1. monolayer MoS2, after adsorbing 8.6 H per nm², 1.40 nm² cell: r²SCAN+rVV10 (remark: a rebuilt layer, which a real surface needn't reach; from a provisional projection) mean H-S ICOHP (added H bonded to 1 S) -6.50 eV, mean H-S bond order ICOBI (added H bonded to 1 S) 0.81